compound, space group, functional, remark, energy of formation [eV/atom]
NiCdF6, R-3, PBEsol, -, -1.7
MgSc2Co, P4/mmm, WC, -, -0.2
CoPt4Ni8, C2/m, MACE-MPA-0 (machine-learned potential), -, -0.1
ordered W0.75Mo0.25S1.75Te0.25, P3m1, LDA, doubtful: it includes the strain energy of another functional's geometry, -0.9
CaInSn, P63/mmc, HSE06, -, -0.4
Ti2RhNiAg2Al2, F222, r2SCAN, -, -0.3
Mg5Co6Al, Immm, MACE-MPA-0 (machine-learned potential), -, 0.1
C4H8N10S8, P-1, HSE06+D3(BJ), -, 0.2